In4GaAs4Sb in R3m
functional: r2SCAN+D3(BJ)
mean atomic volume: 28.2 Å³ per atom

KRbNaInF6 in F-43m
functional: DFT-HSE06
mean atomic volume: 16.4 Å³ per atom

Ti2Pd2Zn2InAl in P-4m2
functional: DFT-r2SCAN
mean atomic volume: 15.6 Å³ per atom

GaIn6N2As5 in R3m
functional: DFT-PBEsol
mean atomic volume: 23.5 Å³ per atom